DFT results

| Formula | Space group | Case | Functional | Remark | Result |
|---|---|---|---|---|---|
| ZnInGaO₄ | R3m, no. 160 | chromium-on-zinc substitution, ordered structure, charge state +2, 2 unpaired electrons, phonon-carrier scattering neglected, directionally averaged | HSE06 (partly with r2SCAN force constants) + T-matrix and Boltzmann transport | the same calculation in r2SCAN missed its lab check on dopants that give free carriers; the defect's scattering is probably a little low; leaves out scattering by the defect's spin or reorientation; the real, disordered material conducts heat much less well | critical defect concentration for a 10% drop in κL at 300 K 5e+19 cm^-3 |
| α-cristobalite SiO2(101) with 4.9 single silanols per nm² | - | etch step (*O)3SiF + H2O(g) → (*O)2SiF(OH) + *OH (H2O breaking the Si-O back bond), 1.63 nm² cell | ωB97M-V//r2SCAN+rVV10 | not checked against measurements | ΔE_ads before reaction (negative if bound) -0.63 eV; energy change from the separated reactants to the product 0.45 eV; ΔE (separated reactants → product, best site) -0.15 eV |
| monoclinic HfO2 | P21/c | interstitial Ru, charge +1, spin 1/2, about Ci symmetry, nucleus: O with 4 Hf at 2.13 to 2.28 Å, 3.37 Å from the atom with the most spin, mean of 2 alike | HSE06 | - | isotropic hyperfine interaction with the oxygen-17 nucleus -1.39 MHz; anisotropic ¹⁷O hyperfine coupling constant b (A∥ = a + 2b) -0.66 MHz; quadrupolar coupling constant χ of oxygen-17 -0.67 MHz; EFG asymmetry parameter η 0.47; atomic spin population (Voronoi partitioning) 0.004 electrons; p-projected spin magnetization within the atom's PAW sphere 0.002 electrons |